r2SCAN+rVV10 gives a free-standing HfO2 slab (parent phase: polar orthorhombic Pca21, orientation: (110), cation layers: 8) (polar axis c, with 4 H2O taken up on each face per 36 Å² cell) (remark: not checked against measurements) an effective coordination number in cation layer 1 from the surface, averaged over both faces of 6.8, an effective coordination number in cation layer 2 from the surface, averaged over both faces of 6.6, an effective coordination number in cation layer 3 from the surface, averaged over both faces of 6.8 and an effective coordination number in cation layer 4 from the surface, averaged over both faces of 6.8.